Calculated properties

Hf2 S2 Se4 Ta1 [#8], 2D slab, number of layers: 1
functional: PBE+D3(BJ)
calculated energy band gap: 0.0 eV

ferroelectric lithium tantalate (11$\bar{2}$0) [#161], film thickness 5.2 Å
functional: DFT-PBE
valence band maximum below the vacuum level: 6.3 eV

Fe8 Mo1 Ti1 W2 [#156]
functional: DFT (LDA)
E$_{form}$: -0.2 eV per atom

silica, thin (0001)-oriented layer, roughly 9 angstroms thick
functional: HSE06@PBE
calculated minimum direct energy gap: 5.697 eV

C4 Mo1 Si3 (11$\bar{2}$0) [#156], film thickness 4.6 Å
functional: DFT-r2SCAN
valence band maximum below the vacuum level: 5.2 eV

In1 N4 Sc2 Y1 (100) [#119], film thickness 4.6 Å
functional: DFT-PBE
calculated minimum direct energy gap: 1.076 eV

Co3 Ir1 [#221]
functional: DFT-PBEsol
remark: doubtful
enthalpy of mixing ΔH$_{mix}$ with respect to pure Fm$\bar{3}$m iridium and Fm$\bar{3}$m cobalt: 29.23 meV per atom

Al1 Ga1 In4 Se3 Te3, 2D slab
functional: DFT-PBEsol
E$_{form}$: -0.4 eV per atom

rock-salt calcium selenide (110), film thickness 6.3 Å
functional: DFT-PBE
valence band maximum below the vacuum level: 4.0 eV

As1 Ga6 P3 Sb2 (100) [#5], film thickness 6.1 Å
functional: DFT-PBE
valence band maximum below the vacuum level: 5.1 eV

O8 Si3 Sn1 [#12]
functional: SevenNet-0 (machine-learned potential)
E$_{form}$: -2.3 eV per atom

Al1 As1 In1 P1 (11$\bar{2}$0) [#160], film thickness 10.3 Å
functional: HSE06@PBE
electron affinity (EA): 4.0 eV